{"formula": "V4Re", "sg": "I4/m, No. 87", "case": "with the lattice vectors of Ta4Re", "xc": "PBEsol", "computed band gap [eV]": 0.00}